Calculated properties

r²SCAN gives BaGaNbO5 (space group C2/c) an average net Bader charge per Ba atom of 1.62 e, an average net Bader charge per Ga atom of 1.93 e, an average net Bader charge per Nb atom of 2.91 e and an average net Bader charge per O atom of -1.29 e.
r²SCAN predicts that Cu5Sn (space group C2/m) has an average net Bader charge per Cu atom of -0.05 e and an average net Bader charge per Sn atom of 0.26 e.